First-principles data

We ran PBEsol on ordered SnHf₀.₅Zr₀.₅O₃ (space group P4/mmm) and found that its softest optical mode frequency at q = 0 (negative if unstable) is -180.7 cm^-1.